Relaxed structures from a DFT study of gaseous SbH2(NEt2); name: (diethylamido)dihydridoantimony

They can include metastable forms and fragments. An ion may have rearranged or come apart. Learned potentials proposed many of the starting structures.

The neutral form of SbH2(NEt2) (4 C, 12 H, 1 N and 1 Sb atoms, singlet), relaxed in ωB97X-D3(BJ):
18
pbc="F F F"
Sb 0.912 1.637 1.242
H 1.699 0.697 2.425
H 2.214 1.398 0.148
C -1.238 1.234 -1.547
C -1.482 0.688 -0.138
N -0.303 0.173 0.555
C 0.275 -1.012 -0.071
C 1.16 -1.816 0.872
H -2.173 1.614 -1.99
H -0.839 0.459 -2.22
H -0.514 2.067 -1.527
H -1.927 1.481 0.487
H -2.233 -0.123 -0.183
H -0.567 -1.651 -0.397
H 0.851 -0.766 -0.988
H 0.623 -2.05 1.804
H 2.078 -1.269 1.136
H 1.464 -2.761 0.394

The cation of SbH2(NEt2) (4 C, 12 H, 1 N and 1 Sb atoms, charge +1, doublet), relaxed in ωB97X-D3(BJ):
18
pbc="F F F"
Sb 0.36 0.334 2.143
H -0.332 -1.122 2.673
H -1.076 1.209 2.368
C -0.382 2.188 -0.758
C -1.102 0.849 -0.557
N -0.246 -0.088 0.154
C 0.334 -1.168 -0.618
C 1.358 -2.005 0.125
H -1.042 2.865 -1.32
H -0.146 2.674 0.202
H 0.548 2.058 -1.33
H -2.014 0.993 0.046
H -1.386 0.408 -1.524
H 0.763 -0.713 -1.533
H -0.517 -1.784 -0.971
H 1.747 -2.782 -0.547
H 0.915 -2.518 0.993
H 2.217 -1.4 0.454

The anion of SbH2(NEt2) (4 C, 12 H, 1 N and 1 Sb atoms, charge -1, doublet), relaxed in ωB97X-D3(BJ):
18
pbc="F F F"
Sb 1.843 1.399 0.854
H 2.453 0.055 -0.034
H 2.866 2.384 -0.275
C -1.182 1.304 -1.322
C -1.221 0.996 0.186
N -0.146 0.189 0.71
C -0.063 -1.112 0.092
C 0.611 -2.124 1.019
H -2.018 1.964 -1.618
H -1.251 0.383 -1.924
H -0.232 1.803 -1.577
H -1.215 1.959 0.732
H -2.206 0.518 0.41
H -1.084 -1.486 -0.154
H 0.492 -1.109 -0.879
H 0.038 -2.22 1.956
H 1.624 -1.784 1.281
H 0.692 -3.12 0.544

The neutral form of SbH(NEt2) (4 C, 11 H, 1 N and 1 Sb atoms, doublet), relaxed in ωB97X-D3(BJ):
17
pbc="F F F"
Sb 0.634 -0.178 2.591
H -0.637 -1.287 2.869
C 0.118 2.251 -0.522
C 0.896 0.99 -0.145
N 0.124 0.066 0.674
C -0.817 -0.792 -0.03
C -0.177 -2.067 -0.58
H -0.796 2.005 -1.085
H 0.731 2.918 -1.149
H -0.181 2.8 0.384
H 1.25 0.477 -1.06
H 1.807 1.278 0.406
H -1.637 -1.057 0.656
H -1.279 -0.219 -0.854
H -0.915 -2.675 -1.131
H 0.229 -2.677 0.243
H 0.651 -1.833 -1.268

The cation of SbH(NEt2) (4 C, 11 H, 1 N and 1 Sb atoms, charge +1, singlet), relaxed in ωB97X-D3(BJ):
17
pbc="F F F"
Sb 0.507 -1.74 1.502
H 0.294 -2.981 0.353
C 0.665 1.326 1.952
C 0.485 1.046 0.473
N 0.379 -0.385 0.142
C 0.105 -0.659 -1.286
C -1.383 -0.581 -1.612
H -0.192 0.971 2.548
H 0.742 2.411 2.112
H 1.591 0.877 2.349
H 1.335 1.448 -0.105
H -0.422 1.542 0.092
H 0.501 -1.654 -1.531
H 0.677 0.077 -1.873
H -1.945 -1.351 -1.062
H -1.807 0.405 -1.368
H -1.532 -0.753 -2.688

The anion of SbH(NEt2) (4 C, 11 H, 1 N and 1 Sb atoms, charge -1, singlet), relaxed in ωB97X-D3(BJ):
17
pbc="F F F"
Sb -2.5 0.595 1.317
H -1.997 2.201 0.864
C 1.158 1.053 0.995
C 0.405 -0.274 1.163
N -0.86 -0.383 0.454
C -0.75 -0.258 -0.988
C 0.177 -1.293 -1.639
H 2.061 1.076 1.632
H 1.481 1.214 -0.048
H 0.504 1.893 1.283
H 1.084 -1.105 0.871
H 0.188 -0.418 2.234
H -1.764 -0.379 -1.4
H -0.424 0.759 -1.31
H 1.235 -1.135 -1.368
H 0.106 -1.237 -2.74
H -0.104 -2.311 -1.321
